cleavage of adsorbed OH into coadsorbed H and O on an Ru(10-15) surface with a preexisting O coverage of 8.9 nm⁻², slab cell with a surface area of 1.35 nm²
functional: rev-vdW-DF2
remark: the barrier may be too high, as the path starts above the reactants' lowest state; the layer rearranges into a higher form than its reference, and a lower one may exist; the search may have missed a lower arrangement of the layer
r(O···H) of the scissile bond in the transition structure: 1.38 Å
magnitude of the imaginary vibrational wavenumber at the saddle point, slab kept rigid: 1311 cm⁻¹
net Bader charge of the adsorbate at the transition state: -0.67 e
zero-point energy correction to the forward activation energy: -0.20 eV

surface step H<sub>2</sub>O* + Br* → HBr* + OH* on the (321) face of molybdenum
functional: rev-vdW-DF2
r(O···H) of the scissile bond in the transition structure: 1.73 Å
r(H···Br) of the newly forming bond in the transition structure: 1.52 Å
magnitude of the imaginary vibrational wavenumber at the saddle point, slab kept rigid: 72 cm⁻¹
net Bader charge of the adsorbate at the transition state: -0.63 e
zero-point energy correction to the forward activation energy: -0.12 eV